Calculated properties

Calculations on CaCu4Cd (F-43m, No. 216) (with the lattice vectors of CaCu4In) with LDA yield a N(E) within ~0.2 eV of EF of 0.578 states/eV per atom.

With HSE06, we obtain for Hg2SnPbAs4 (I-42m, No. 121) a N(E) within ~0.2 eV of EF of 0.077 states/eV per atom, a G_VRH of 23.85 GPa, an E_Hill of 62.21 GPa, an elastic stiffness c11 of 73.11 GPa, an elastic stiffness c12 of 42.55 GPa and an elastic stiffness c13 of 43.06 GPa.